DFT results

InGaO₃ [R3̄], +2% biaxial strain parallel to (0001) by GGA-PBE (remark: without LO-TO splitting) → top optical phonon 585 cm-1
CaFe₂PbO₆ [P4/mmm] by PET-OMat-S (machine-learned potential) (remark: without LO-TO splitting) → top optical phonon 543 cm-1